Simulation summary

When the point defect Ta$_\text{Al}$ in wurtzite AlN [P6$_3$mc, no. 186] (charge -1, spin 3/2, about Cs symmetry, nucleus: Al with 4 N at 1.86 to 1.95 Å, 2.93 Å from the atom with the most spin, mean of 2 alike) is calculated with DD-PBE0 on HSE06 geometries (remark: sensitive to the k-mesh), the ²⁷Al C$_Q$ is -4.85 MHz and the N↑ − N↓ in the atom's Voronoi cell is 0.140 electrons. When the La$_\text{Al}$–C$_\text{Al}$ center in corundum (Al$_2$O$_3$) (charge +2, spin 1/2, about C1 symmetry, nucleus: Al with 5 O at 1.79 to 1.97 Å, 2.69 Å from the atom with the most spin) is calculated with PBEsol on HSE06 geometries, the ²⁷Al C$_Q$ is 6.75 MHz and the N↑ − N↓ in the atom's Voronoi cell is -0.002 electrons.